Calculated properties

Calculations on Y replacing Ta (site 1 of 2) in 6R-TaSe2 (1/8 substitution) with optB88-vdW (remark: doubtful: the cells may differ in a second way, such as a distortion that only some of them made, so their differences needn't come from the stated change) yield a N(E) within ~0.4 eV of EF of 0.468 states/eV per atom.
Calculations on La substituting for U in UTl3 [Pm-3m] (1 in 8) with DFT-r2SCAN yield a N(E) within ~0.4 eV of EF of 0.553 states/eV per atom, a spin polarization near the Fermi level of 3.62 %, a total spin magnetic moment of the cell of 2.374 μ_B and a largest single-site spin moment (m_max) of 2.694 μ_B.
With DFT-r2SCAN, we obtain for S replacing N in La9In3N2 [P-3m1] (1/4 substitution) a N(E) within ~0.4 eV of EF of 0.825 states/eV per atom.
With HISS, we obtain for neutral interstitial H in Zr3C2 [R-3m] (35-atom supercell) a N(E) within ~0.4 eV of EF of 0.399 states/eV per atom.
With DFT-r2SCAN, we obtain for Pb replacing Sn (site 1 of 2) in LaRh4Sn6 [I-42m] (1/18 substitution) a N(E) within ~0.4 eV of EF of 0.408 states/eV per atom.
With DFT (LDA), we obtain for a neutral Bi vacancy (site 3 of 3) in Ge4Bi3InTe10 [Pm] (36-atom cell) a N(E) within ~0.4 eV of EF of 0.370 states/eV per atom.
Calculations on a neutral Ag-on-Al antisite in Zr2AgAl2 [P4/mbm] (40-atom supercell) with v2-sregTM yield a N(E) within ~0.4 eV of EF of 0.526 states/eV per atom.
Calculations on a neutral Cu-on-La antisite (15-fold site) in La3Fe2Cu2Si4 [Immm] (33-atom supercell) with DFT-HSE06 yield a N(E) within ~0.4 eV of EF of 0.413 states/eV per atom.
Calculations on TiAl3-type Pd3In [I4/mmm] with DFT (LDA) yield a N(E) within ~0.4 eV of EF of 0.595 states/eV per atom.
Calculations on Pd replacing Si in Ni3Si [Pm-3m] (1/8 substitution) with HISS yield a N(E) within ~0.4 eV of EF of 0.264 states/eV per atom, a spin polarization near the Fermi level of 13.59 %, a total spin magnetic moment of the cell of 6.009 μ_B and a largest single-site spin moment (m_max) of 0.427 μ_B.
With SG4, we obtain for Ge replacing Ni in CuAl2-type Ta2Ni (1/8 substitution) a N(E) within ~0.4 eV of EF of 0.888 states/eV per atom.
Calculations on Pd replacing Pt in BaPt2Zn4 [P42/mnm] (1/8 substitution) with DFT-PBEsol yield a N(E) within ~0.4 eV of EF of 0.298 states/eV per atom.